Np₂Pd₂In [P4/mbm, No. 127] was studied in LDA (remark: not the ground state), where its density of states within about 0.2 eV of the Fermi energy equals 3.580 states/eV per atom, its spin polarisation in the vicinity of the Fermi level equals 83.79 % and its largest single-site spin moment (m_max) equals 3.332 μB.